{"formula": "AlSb", "sg": "Cm", "case": "carriers: holes, per-atom: 0.1", "xc": "r2SCAN meta-GGA", "superconducting critical temperature Tc at a hole concentration of 0.1 per atom in r2SCAN [K]": 4.4, "r2SCAN-based critical temperature for superconductivity in anisotropic theory under p-type doping of 0.1 holes per atom [K]": 4.7, "electron-phonon coupling strength calculated with r2SCAN at a hole concentration of 0.1 per atom": 0.75, "r2SCAN ωln for hole doping of 0.1 per atom [meV]": 10.5}